Formula & Case & Theory & Remark & Result \\
\hline
the aqueous cleavage of the Si-Si bond of Si(OH)2F-SiH3 (a cluster model of silicon) by OH⁻ & 3 further explicit waters, etchant at 1 mol/L, associative path & ωB97M-V/SMD//B3LYP-D4 & this method missed its lab check & Gibbs free energy of activation ΔG‡ at 25 °C for the greatest climb from the reactants or any previously reached minimum 47.0 kJ/mol; lg(k/s⁻¹) per bond from Eyring theory at 25 °C and c(etchant) = 1 mol/L 4.6; Eyring log(k$_{2}$/M⁻¹ s⁻¹) per bond at 25 °C and infinite dilution 8.6 \\
the gas-phase dissociation SnH2(NMe2)⁺ → SnH2 + NMe2⁺ & - & ωB97M-V//ωB97X-D3(BJ) & not checked against measurements; a ground state's spin is unsure; the ion is taken intact, though it has a lower isomer & reaction energy for dissociation at 0 K 3.73 eV \\